DFT results

compound  space group  system  method  result  lab value
monoclinic SrSbSeF  P2_1/m  -  r2SCAN+rVV10  net magnetic moment 0.00 μB per atom  -
I-copper tungsten sulfide  I-42m  -  DFT-r2SCAN  mean electron effective mass 1.20 electron masses  -
tetragonal Ag2GaSe2I  I-4m2  -  r2SCAN+rVV10  density 5.79 g/cm³; energy above competing phases 54 meV/atom; cohesive energy 3.08 eV/atom  -
KTh2Se6  I4/mmm  -  r2SCAN+rVV10, for the best-conducting or the mean polarisation  energy of the lowest plasmon for the best-conducting or the mean polarisation 9.15 eV  -
Sc2GaO3(BO3)  C2/m  -  DFT-PBEsol  theoretical band gap 4.11 eV  -
cubic Zr2TcAg  Fm-3m  -  DFT-PBEsol  logarithmic mean energy of the phonons that couple 14.5 meV; London penetration depth without defects 47 nm; coherence length without defects 445 nm; spread of the superconducting gap over the Fermi surface 62 %; product of λ and the phonons' mean square energy 139 meV²  -
monoclinic Si12O23  P2_1  -  DFT-r2SCAN  mean electron effective mass 0.73 electron masses  -
triclinic NaCa4B3O9  P1  -  a learned potential, harmonic, on a structure that the potential relaxed and DFT didn't  lowest optical phonon at Γ (negative if imaginary) by a learned potential 110 cm⁻¹; highest phonon at Γ without the LO shift by a learned potential 1324 cm⁻¹; lowest phonon among the waves that double the cell (negative if imaginary) by a learned potential 76 cm⁻¹; most imaginary phonon (negative, or 0 if there is none) by a learned potential 0 cm⁻¹; top of the phonon spectrum by a learned potential 1420 cm⁻¹; mean phonon frequency by a learned potential 478 cm⁻¹  -
tetragonal Li2PtH4  I4/mmm  -  DFT-r2SCAN  change of the mean refractive index with pressure 22.90 10⁻³ per GPa; largest stress-optic coefficient 36.81 per TPa; largest acousto-optic figure of merit for longitudinal sound 28.78 10⁻¹⁵ s³/kg; largest Brillouin figure n⁷p²/ρv 510.7 10⁻⁹ m² s/kg  -
rhombohedral zinc uranate (ZnUO4)  R-3m  -  DFT-HSE06  theoretical least direct gap 3.98 eV  -
triclinic NbMoO5(OH)  P1  -  r2SCANh  net magnetic moment 0.00 μB per atom  -
monoclinic Hg2As3Br  C2/c  -  DFT-HSE06  theoretical band gap 1.48 eV  -
tetragonal Na4Pt3  P4/mmm  -  DFT-r2SCAN  volume 19.9 Å³ per atom  -
CsPbF3  R3c  -  rev-vdW-DF2  formation energy -2.61 eV per atom  -
tetragonal Cs3In4Bi4  I4/mmm  wavelength: 633, thickness: 10  r2SCAN+rVV10  least plasma energy over polarisations 0.48 eV; width of the clear window above the lowest plasmon 0.00 eV; reflectance at 633 nm 44 %; plasmonic quality −ε1/ε2 at 633 nm 0.00; lightness L* 73; redness a* -2  -
monoclinic sodium azide (NaN3)  C2/m  -  DFT-PBEsol  electronic permittivity 2.37; lowest optical vibration at Γ 119 cm⁻¹; highest vibration at Γ, with the longitudinal shift 2249 cm⁻¹; polar coupling factor 1/ε∞ − 1/ε0 0.224  NaN3 (R-3m): electronic permittivity 2.2
Nb2W  I4/mmm  -  DFT-r2SCAN  density 11.89 g/cm³; cohesive energy 6.97 eV/atom; states at Fermi level 0.99 per eV per atom  -
trigonal MoIn10S2  P3m1  -  r2SCAN+rVV10  highest plasma frequency of any direction 8.00 eV; difference between the highest and the lowest plasma frequency 5.41 eV  -
tetragonal Li2MgI4  I-42m  -  r2SCAN+rVV10  volume 35.5 Å³ per atom  -
orthorhombic Tl2SnF4  Fmm2  -  vdW-DF-cx  density 7.05 g/cm³; energy above competing phases 59 meV/atom  -
rhombohedral KLi2Cu3As2  R-3m  -  r2SCAN+rVV10  theoretical band gap 0.00 eV  -
monoclinic K2TaO3(OH)  Cm  -  DFT-r2SCAN  formation energy -2.36 eV per atom  -
monoclinic GeNb2Te4  P2_1/c  -  r2SCAN+rVV10  net magnetic moment 0.00 μB per atom  -
orthorhombic Hf2MoB2  Cmmm  -  DFT-r2SCAN  formation energy -0.61 eV per atom  -